Formula  Space group  System  Method  Remark  Result
tetragonal SnPt4Sr2GeSi2  P-4m2  at 16 GPa  DFT-r2SCAN  -  volumetric strain -10.03 %
trigonal Sn3Pd3Cu4Ag2  P3m1  -  DFT-PBEsol  -  enthalpy of formation -0.2 eV per atom
rhombohedral TlInF6  R-3  -  B1WC  -  calculated band gap 4.3 eV
ZrPd5Ga  P4/mmm  -  DFT-HSE06  without LO-TO splitting  highest-frequency Γ mode without LO–TO splitting 245 cm-1